Calculated properties

Crystal & Case & Theory & Remark & Quadrupole coupling C_Q of ¹¹⁵In [MHz] \\
\hline
non-crystalline In–Ga–Zn oxide with [In]:[Ga]:[Zn] = 3:1:1 & In atom (bonded to 6 O at 2.03 to 2.45 Å), quenched structure 8, no defects & HSE06 on r2SCAN geometries & such values missed their lab check, which had only other elements; a learned potential made the glass & 197 \\